orthorhombic Sr<sub>8</sub>Cu<sub>3</sub>In<sub>4</sub>N<sub>5</sub> (space group Immm), p-type carriers by r²SCAN+SOC (remark: The undoped crystal's own electrons and holes change the coefficient by 10 μV/K or more up to 10²⁰ per cm³ at 300 K, up to 10²¹ at 600 K and up to 10²¹ at 900 K, and the second set's often at heavier doping and lower temperature too. Those values, of which some even have their sign reversed, hang on the overlap, and on giving electrons and holes the same relaxation time. r2SCAN can close a real gap) → largest ratio of power factor to scattering time at room temperature 5.0 ×10¹⁰ W/(m K² s), largest ratio of power factor to scattering time at 600 K 5.8 ×10¹⁰ W/(m K² s), largest ratio of power factor to scattering time at 900 K 5.7 ×10¹⁰ W/(m K² s)
KAuPuSe3 (space group Cmcm) by r²SCAN+rVV10 → number of 3p electrons per potassium atom in filled states 6.0, barycentre of the filled part of the K 3p band referenced to the valence band edge E<sub>v</sub> -13.83 eV, number of 5d electrons per gold atom in filled states 9.5, barycentre of the filled part of the Au 5d band referenced to the valence band edge E<sub>v</sub> -3.93 eV, number of 6d electrons per plutonium atom in filled states 2.5, number of 5f electrons per plutonium atom in filled states 5.2
LiRaVF6 (space group C2) by r²SCAN+SOC → magnetocrystalline anisotropy energy per unit volume 0.021 MJ/m³, magnetic anisotropy energy (MAE) 0.018 meV per magnetic atom
hexagonal LaY (space group P6<sub>3</sub>/mmc) by r2SCAN → magnetic moment 0.00 μB per atom
trigonal YMgAu<sub>2</sub>Ga<sub>2</sub> (space group P-3m1) by r2SCAN → highest zero-field quadrupole resonance frequency of the Au nuclei 149 MHz
monoclinic LiTlNd<sub>2</sub>Mo<sub>4</sub>O<sub>16</sub> (space group C2/c), H in an interstitial position by HSE06 (remark: 4f levels left out) → (0/−1) CTL above the VBM 3.41 eV, (0/−1) CTL below the CBM 0.40 eV
USI3 (space group Imma, No. 74) by r²SCAN+rVV10 → sulfur electric field gradient (EFG) asymmetry parameter 0.71
ZnNiP4O12 (space group C2/c), at 600 K by r²SCAN+U → phononic part of the thermal conductivity 1.5 W/(m·K), lattice thermal conductivity κ<sub>pure</sub> of isotopically pure material 1.5 W/(m·K), κ<sub>lat</sub> (grain size 100 nm) 1.4 W/(m·K), phonon thermal diffusivity 0.50 mm²/s, heat-capacity-weighted anharmonic linewidth (% of frequency) 4.1
monoclinic GeP (space group C2/m) by HSE06+SOC → Seebeck coefficient S of the undoped material at 600 K -10 uV/K, Seebeck coefficient S of the undoped material at 900 K -24 uV/K
AlZnLa3S7 (space group P6_3, No. 173) by GW (G0W0 from r²SCAN) → calculated smallest direct gap 3.91 eV, calculated band-gap energy (incl. SOC) 3.66 eV, calculated direct gap E<sub>g</sub>,dir with spin-orbit coupling included 3.86 eV
monoclinic Hf<sub>3</sub>SnO<sub>8</sub> (space group P2), Hf on the Sn site, optimal growth conditions for forming the defect by r²SCAN with HSE06 band edges (remark: further charges may be stable) → formation energy with the Fermi level at midgap -0.07 eV
monoclinic Mg<sub>2</sub>Ag<sub>3</sub>Au<sub>2</sub> (space group C2/m) by r2SCAN → magnitude of the Au quadrupole coupling constant 76.0 MHz, highest zero-field quadrupole resonance frequency of the Au nuclei 40.2 MHz
La5Bi2Sb2 (space group Cmce), 121Sb Mössbauer spectrum by r²SCAN+rVV10 → Sb Mössbauer isomer shift with respect to InSb 1.17 mm/s, quadrupole coupling eQV_zz at the Sb site -2.22 mm/s, electric field gradient V<sub>zz</sub> at Sb 5.06 ×10²¹ V/m², antimony electric field gradient (EFG) asymmetry parameter 0.83
Ba2AuAl2 (space group C2/c), 197Au Mössbauer spectrum by r2SCAN → gold quadrupole splitting Δ 2.55 mm/s, electric field gradient V<sub>zz</sub> at Au 21.4 ×10²¹ V/m², gold electric field gradient (EFG) asymmetry parameter 0.88
orthorhombic CeCoH<sub>5</sub> (space group Cmcm) by r2SCAN → calculated E<sub>gap</sub> 0.18 eV
Ba2CePaO6 (space group Fm-3m) by r²SCAN shifted to the HSE06 gap → ideal solar conversion efficiency of a 0.5 micron thick PV cell without phonon-assisted absorption 6.3 %
CrFe2Ir (space group I-4m2) by r²SCAN+SOC → Ir orbital moment for magnetization along the c axis 0.069 μB, local orbital moment on Cr for spin quantisation along the a axis 0.019 μB, local orbital moment on Ir for spin quantisation along the a axis 0.083 μB
hexagonal MnCo<sub>5</sub> (space group P-62m) by r2SCAN → bandwidth of hyperbolic dispersion 0.00 eV
AuSn<sub>4</sub>(010)/FeSe<sub>2</sub>(010) contact by r²SCAN+rVV10 with HSE06 band edges (remark: this method failed a lab check: a barrier's change between two metals on one substrate) → Schottky barrier height for electrons 1.04 eV, Schottky barrier height for holes 0.51 eV
tetragonal Na<sub>3</sub>AuO<sub>2</sub> (space group P4<sub>2</sub>/mnm) by r²SCAN+SOC (remark: The holes are so heavy that they may hop rather than move in bands, which the calculation assumes) → intrinsic charge-carrier density (n<sub>i</sub>, 900 K) 3.1e+15 cm^-3
monoclinic Ag<sub>3</sub>SbSe<sub>2</sub>S<sub>2</sub> (space group C2), Si incorporated on the Sb sublattice by HSE06 → (0/−1) CTL above the VBM 0.23 eV, (0/−1) CTL below the CBM 0.85 eV
rhombohedral Ba<sub>3</sub>La<sub>4</sub>O<sub>9</sub> (space group R3) by GW (G0W0 from r²SCAN) → calculated smallest direct gap 4.68 eV, calculated band-gap energy (incl. SOC) 4.64 eV, calculated direct gap E<sub>g</sub>,dir with spin-orbit coupling included 4.64 eV
In2Se3-tet/Bi<sub>2</sub>Te<sub>3</sub> vdW heterojunction by r²SCAN+rVV10 with HSE06 band edges → conduction band offset (In<sub>2</sub>Se<sub>3</sub>-tet relative to Bi<sub>2</sub>Te<sub>3</sub>) 1.139 eV
BiCuP2Se6 (space group R-3) by r²SCAN+SOC (remark: The undoped crystal's own electrons and holes change the coefficient by 10 μV/K or more up to 10¹⁸ per cm³ at 900 K, and the second set's often at heavier doping and lower temperature too. Those values hang on the gap, and on giving electrons and holes the same relaxation time. r2SCAN usually makes a gap too narrow) → S<sub>a</sub> (undoped, 600 K) -568 uV/K, intrinsic c-axis thermopower at 600 K 375 uV/K
monoclinic Ge<sub>2</sub>AsS<sub>2</sub> (space group C2/m) by r²SCAN+SOC (remark: The undoped crystal's own electrons and holes change the coefficient by 10 μV/K or more up to 10²¹ per cm³ at 300 K, up to 10²¹ at 600 K and up to 10²¹ at 900 K, and the second set's often at heavier doping and lower temperature too. Those values hang on the overlap, and on giving electrons and holes the same relaxation time. r2SCAN can close a real gap. HSE06 gives these bands no gap) → undoped Seebeck coefficient along the third-best conducting direction at room temperature 5 uV/K
orthorhombic LaYGaGe (space group Amm2) by r2SCAN → E above hull 54 meV per atom, cohesive energy (E<sub>coh</sub>) 4.55 eV atom⁻¹, Fermi-level density of states 0.46 per eV per atom, unrenormalized Sommerfeld coefficient γ<sub>0</sub> 4.28 mJ/(mol K²)
Rh6PtAl (space group C2/m) by r2SCAN → electric field gradient V<sub>zz</sub> at Pt -4.31 ×10²¹ V/m², platinum electric field gradient (EFG) asymmetry parameter 0.17
famatinite Cu3SbS4 (space group I-42m), neutral Sb vacancy, Sb-rich by r2SCAN (remark: ends as Cu on Sb's site beside a vacancy of Cu) → defect formation enthalpy ΔH<sub>f</sub> 1.44 eV
monoclinic CaMoN<sub>3</sub> (space group C2/m), T/K = 600 by r2SCAN → frequency at which the normalised accumulated lattice thermal conductivity reaches 50% 82 1/cm, frequency at which the normalised accumulated lattice thermal conductivity reaches 90% 327 1/cm
tetragonal Ba<sub>2</sub>Pd<sub>3</sub>PtSb<sub>4</sub> (space group P-4m2) by r2SCAN → electric field gradient V<sub>zz</sub> at Pt 1.84 ×10²¹ V/m², platinum electric field gradient (EFG) asymmetry parameter 0.00
antimonselite (Sb<sub>2</sub>Se<sub>3</sub>) by HSE06+SOC → S<sub>a</sub> (undoped, 600 K) -40 uV/K, S<sub>a</sub> (undoped, 900 K) -147 uV/K, thermoelectric power of the undoped crystal parallel to the b axis at 600 K -830 uV/K, intrinsic c-axis thermopower at 600 K 104 uV/K
CuAu2InO6 (space group C2/c) by r²SCAN+U+rVV10 → electric field gradient V<sub>zz</sub> at Au 18.9 ×10²¹ V/m², gold electric field gradient (EFG) asymmetry parameter 0.48